r²SCAN+D3(BJ) gives NbTaC$_{2}$ in R$\bar{3}$m ((0001) biaxial strain, ε$_{∥}$ = +3%, ε$_{⊥}$ = 0) a mean density of states in a window of roughly ±0.2 eV centred on E$_{F}$ of 0.347 states/eV per atom, an average band velocity magnitude at E$_{F}$ of 7.304 10⁵ m/s, a strain energy E$_{s}$ of 46.25 meV per atom and a direction-averaged in-plane stress σ$_{ip}$ (positive for tension) of 20.76 GPa.
r2SCAN gives Ni$_{2}$CoSi$_{6}$ in I4/mmm a mean density of states in a window of roughly ±0.2 eV centred on E$_{F}$ of 0.139 states/eV per atom.
LDA (VWN) predicts that SnCuNi$_{2}$ in Ama2 has a mean density of states in a window of roughly ±0.2 eV centred on E$_{F}$ of 0.580 states/eV per atom.
PW91 predicts that NbCrC$_{2}$ in P$\bar{6}$m2 has a mean density of states in a window of roughly ±0.2 eV centred on E$_{F}$ of 0.582 states/eV per atom and an average band velocity magnitude at E$_{F}$ of 2.993 10⁵ m/s.
LDA (VWN) predicts that ReTiPb$_{2}$O$_{6}$ in Fm$\bar{3}$m (remark: doubtful) has a mean density of states in a window of roughly ±0.2 eV centred on E$_{F}$ of 0.429 states/eV per atom.
PBE+D3(BJ) predicts that Al$_{4}$Se$_{3}$Te$_{3}$ in P2/m ((001) biaxial strain, ε = +0.75%) has a mean density of states in a window of roughly ±0.2 eV centred on E$_{F}$ of 0.167 states/eV per atom, a strain energy E$_{s}$ of 0.872 meV per atom and a direction-averaged in-plane stress σ$_{ip}$ (positive for tension) of 0.843 GPa.
AM05 predicts that Ta$_{2}$HfC$_{3}$ in P$\bar{3}$m1 ((0001) biaxial strain, ε = -3.6%) has a mean density of states in a window of roughly ±0.2 eV centred on E$_{F}$ of 0.275 states/eV per atom, a strain energy E$_{s}$ of 59.82 meV per atom and a direction-averaged in-plane stress σ$_{ip}$ (positive for tension) of -24.60 GPa.
LDA predicts that Ni$_{2}$TiZrSi$_{4}$ in Pm ((010) biaxial strain, ε$_{∥}$ = +4.5%, ε$_{⊥}$ = 0) has a mean density of states in a window of roughly ±0.2 eV centred on E$_{F}$ of 0.360 states/eV per atom, a strain energy E$_{s}$ of 52.40 meV per atom and a direction-averaged in-plane stress σ$_{ip}$ (positive for tension) of 12.76 GPa.
PBE gives TaWRu2 in Pmmm a mean density of states in a window of roughly ±0.2 eV centred on E$_{F}$ of 1.096 states/eV per atom and an average band velocity magnitude at E$_{F}$ of 4.127 10⁵ m/s.
WC gives Nb3TaN4 in Pm-3m (on the lattice of Nb3VN4) (remark: doubtful) a mean density of states in a window of roughly ±0.2 eV centred on E$_{F}$ of 0.398 states/eV per atom.
r2SCAN predicts that Zr$_{2}$N in P4$_{2}$/mnm (uniaxially strained by +3.6% along [001]) has a mean density of states in a window of roughly ±0.2 eV centred on E$_{F}$ of 0.472 states/eV per atom, a strain energy E$_{s}$ of 20.02 meV per atom and a uniaxial stress (tension positive) of 10.78 GPa.
revPBE gives ZnCdNiFe in Pmm2 ((001) biaxial strain, ε = +1.2%) a mean density of states in a window of roughly ±0.2 eV centred on E$_{F}$ of 0.638 states/eV per atom, an average band velocity magnitude at E$_{F}$ of 3.344 10⁵ m/s, a DOS spin polarization near E$_{F}$ of -51.01 % and a largest on-site spin moment of 2.762 μB.
PBE gives an isolated sheet of Ni$_{2}$SeTe a mean density of states in a window of roughly ±0.2 eV centred on E$_{F}$ of 0.966 states/eV per atom.
WC predicts that NiRu$_{2}$ in P4/nmm ((100) biaxial strain, ε = +2%) has a mean density of states in a window of roughly ±0.2 eV centred on E$_{F}$ of 1.337 states/eV per atom.
WC gives SnAlCu in I4mm a mean density of states in a window of roughly ±0.2 eV centred on E$_{F}$ of 0.372 states/eV per atom and an average band velocity magnitude at E$_{F}$ of 11.58 10⁵ m/s.
r2SCAN predicts that PbTe in Pm-3m (on the lattice of InTe) has a mean density of states in a window of roughly ±0.2 eV centred on E$_{F}$ of 0.554 states/eV per atom and an average band velocity magnitude at E$_{F}$ of 6.737 10⁵ m/s.